zero-bias MIM junction of FE Hf0.5Zr0.5O2(001) (Pca2_1) with Mo(110) on both sides, 8 cation planes thick, ordered alloy, bcc Mo strained to fit the film, abrupt single-domain model, polarization counted from cubic fluorite, with 1 O added for each outermost cation at its top interface by r²SCAN+rVV10 (remark: not checked against measurements; such voltages were far off in lab checks, mostly with the wrong sign) → built-in potential at zero displacement field (top minus bottom electron barrier) 0.28 V
zero-bias MIM junction of FE Hf0.5Zr0.5O2(111) (Pca2_1) with Ru(0001) on both sides, 6 cation planes thick, ordered alloy, hcp Ru strained to fit the film, abrupt single-domain model, polarization counted from cubic fluorite, with Si in place of all the outermost cations at its top interface by LDA on r²SCAN+rVV10 geometries (remark: not checked against measurements; such voltages were far off in lab checks, mostly with the wrong sign) → built-in potential at zero displacement field (top minus bottom electron barrier) 0.04 V
zero-bias MIM junction of FE Hf0.5Zr0.5O2(001) (Pca2_1) with W(110) on both sides, 8 cation planes thick, ordered alloy, bcc W strained to fit the film, abrupt single-domain model, polarization counted from cubic fluorite, with Nb in place of all the outermost cations and 1/2 O added for each outermost cation at its top interface by TASK on r²SCAN+rVV10 geometries (remark: not checked against measurements; such voltages were far off in lab checks, mostly with the wrong sign) → built-in potential at zero displacement field (top minus bottom electron barrier) -0.11 V